PBEsol on r2SCAN+rVV10 geometries run on a free-standing (001) film of 6 cation layers cut from polar orthorhombic (Pca21) ZrO2, polar axis c, 1×2 cell, with 1 × (F⁻ added on the positive face and O replaced by F on the negative face) per 53 Å² cell (remark: not checked against measurements) finished: relative energy of the parent bulk polymorph, referenced to bulk monoclinic P21/c = 52.3 meV per cation, vacuum level of the positively polarized surface relative to the negatively polarized surface = 0.41 eV
r2SCAN on r2SCAN+rVV10 geometries run on t-Hf₀.₅Zr₀.₅O₂ (110) slab in vacuum (P42/nmc, 4 cation layers), hafnium and zirconium occupying alternate planes, nothing adsorbed, symmetry not allowed to lower, indexed using cell edges of 3.6, 3.6 and 5.2 Å (remark: not checked against measurements) finished: relative energy of the parent bulk polymorph, referenced to bulk monoclinic P21/c = 114.1 meV per cation
r2SCAN on r2SCAN+rVV10 geometries run on a free-standing (110) film of 6 cation layers cut from tetragonal (P42/nmc) HfO2, indexed on a 3.6 × 3.6 × 5.2 Å cell, with 2 HCl taken up on each face per 26 Å² cell (remark: not checked against measurements) finished: relative energy of the parent bulk polymorph, referenced to bulk monoclinic P21/c = 147.5 meV per cation